DFT results

Task: estimate the r2SCAN result for trigonal CuLuTe2 (P3m1, no. 156).
Answer: formation enthalpy -0.96 eV/atom

Q: What does r2SCAN+rVV10 give for the (0 0 1) surface of monoclinic CdNaBSe3 (Cc, no. 9)?
A: The surface formation energy is 0.34 J/m².